r²SCAN predicts that BaEuSn2O6 (space group Cmmm) has a mass per unit volume of 7.48 g/cm3, a ΔE vs. competing phases of 51 meV per atom, an energy of cohesion of 5.21 eV per atom and a N(EF) of 0.35 per eV per atom.

HSE06 predicts that tungsten trifluoride (WF3) (space group R-3c, #167) has a net magnetization of 0.00 μ_B/atom.

r²SCAN gives Zn2Ru2O7 (space group P-31m, #162) a mean atomic volume of 15.3 Å^3/atom.

PBE predicts that RbZnSb (space group P63/mmc, #194) has a mean atomic volume of 34.8 Å^3/atom.